{"formula": "trigonal InSiTe₃", "sg": "#162", "case": "(0001) in-plane biaxial strain of +1.6%", "xc": "HSE06+D3", "strain normal to the (0001) plane [%]": -0.981}
{"formula": "rhombohedral Ga₃B₂P₃Sb₂", "sg": "#160", "case": "(0001) in-plane biaxial strain of +1%", "xc": "r2SCAN meta-GGA", "strain normal to the (0001) plane [%]": -0.361}